Calculated properties

We ran r²SCAN on Cs4Zn3F10 (Cmce) and found that its minimum Zn–F interatomic distance is 1.93 Å and its minimum Cs–F interatomic distance is 2.94 Å.

We ran r2SCAN+rVV10 on the rubidium silver bromide Rb₄AgBr₅ (I4) and found that its energy spacing of the two uppermost valence bands is 0.00 eV.

We ran r2SCAN+rVV10 on the mercury tin chloride Hg₂SnCl₆ (C2/c) and found that its theoretical smallest direct gap including spin–orbit coupling (SOC) is 2.88 eV.

When the lanthanum aluminum telluride LaAlTe₂ (Pm) is calculated with r2SCAN+rVV10, the energy spacing of the two uppermost valence bands is 1.95 eV.

When Sc9C2Bi3 (P-3m1) is calculated with r²SCAN, the Sc 3d partial density of states at the Fermi level per eV per Sc atom is 0.98, the C 2p partial density of states at the Fermi level per eV per C atom is 0.065, the Bi 6s partial density of states at the Fermi level per eV per Bi atom is 0.012 and the Bi 6p partial density of states at the Fermi level per eV per Bi atom is 0.073.

We ran r2SCAN shifted to the HSE06 gap + spin-orbit coupling on the potassium lead indium chloride KPb₂InCl₆ (R3) and found that its zero-frequency electronic refractive index is 2.03, its optical dielectric constant is 4.10, its index of refraction at 589 nm is 2.13, its long-wavelength Δn is 0.012, its 589 nm birefringence is 0.004 and its Abbe number is 12.

We ran r²SCAN on the lanthanum iron gallium carbide LaFe₂Ga₂C (P4/mmm) and found that its mean atoms-in-molecules (AIM) charge on La is 1.44 e, its mean atoms-in-molecules (AIM) charge on Fe is 0.33 e, its mean atoms-in-molecules (AIM) charge on Ga is -0.39 e and its mean atoms-in-molecules (AIM) charge on C is -1.31 e.

We ran r2SCAN + spin-orbit coupling on Ag₃In₂P₃O₁₂ (C2/c) and found that its electronic band gap at the r2SCAN+SOC level is 1.63 eV.

We ran r2SCAN+rVV10 on C₂₆H₄₀O₂ (P1̄) and found that its electron effective mass for density of states calculations is 6.6 mₑ, its NC (300 K) is 4.3e+20 per cm³, its gap to the next-higher conduction band is 0.35 eV, its mh is 5.2 mₑ, its hole density-of-states effective mass is 4.8 mₑ and its effective density of states in the valence band at room temperature is 2.7e+20 per cm³.

We ran r²SCAN on the Y-Ga-Sn compound YGaSn₂ (I4/mmm) and found that its volume-normalized absorption cross section of a small nanosphere in water (400–700 nm) is 8.3 μm²/μm³ and its volume-normalized absorption cross section of a small nanosphere in water (700–1350 nm) is 3.0 μm²/μm³.

We ran r2SCAN+rVV10 shifted to the HSE06 gap on InIBr2 (C2/m) and found that its E_onset (direct absorption, α = 1/μm) is 3.39 eV, its theoretical offset of the absorption onset above the band gap is 0.42 eV, its E_onset (direct absorption, α = 10/μm) is 3.65 eV, its coefficient of direct absorption for 589 nm light is 0.00 per μm and its ideal solar cell efficiency for a 0.5 μm thick absorber with direct absorption only is 1.6 %.

We ran r2SCAN+rVV10 on KLiPuCl5 (C2/c) and found that its energy above the convex hull is 69 meV/atom, its E_coh is 3.92 eV atom⁻¹, its density is 3.34 g/cc and its ΔHf (incl. SOC) is -2.307 eV atom⁻¹.